formula	space group	case	theory	net magnetic moment μ [Bohr magnetons per atom]
monoclinic F12FeMn3Sn2	C2	-	DFT-HSE06	1.1
orthorhombic Co2Mo(0 0 1) surface	Cmcm	4.1 Å thick	DFT-HSE06	1.3
monoclinic Fe5Pd2Pt5(1 0 0) surface	C2/m	6.0 Å thick	MS1	1.2
FeNiSe4	P21/c	(010) surface, 11.6 Å film	DFT-PBEsol	0.0